When Zn3NF3 (Pm-3m) is calculated with r2SCAN, the elastic constant (C11) is 225 GPa, the elastic constant (C12) is 104 GPa and the elastic constant (C44) is 60.1 GPa. When Cu5Au6Ga (P2/m, no. 10) is calculated with r2SCAN, the elastic constant (C44) is 47.6 GPa, the elastic constant (C55) is 6.9 GPa, the elastic constant (C66) is 51.1 GPa, the elastic constant (C15) is -5.8 GPa, the elastic constant (C25) is 1.1 GPa and the elastic constant (C35) is 4.9 GPa. When MnPd8Te2 (C2/m, no. 12) is calculated with r2SCAN, the elastic constant (C11) is 99.2 GPa, the elastic constant (C12) is 90.4 GPa, the elastic constant (C13) is 92.3 GPa, the elastic constant (C22) is 165 GPa, the elastic constant (C23) is 126 GPa and the elastic constant (C33) is 222 GPa. We ran r²SCAN+U on FeIn2TiO6 (P1, no. 1) and found that its elastic constant (C11) is 286 GPa, its elastic constant (C12) is 159 GPa, its elastic constant (C13) is 119 GPa, its elastic constant (C22) is 276 GPa, its elastic constant (C23) is 112 GPa and its elastic constant (C33) is 215 GPa.